NbOsB (Pbam, No. 55), 189Os Mössbauer spectroscopy
functional: r2SCAN
average isomer shift relative to a ¹⁸⁹Ir source: -0.26 mm/s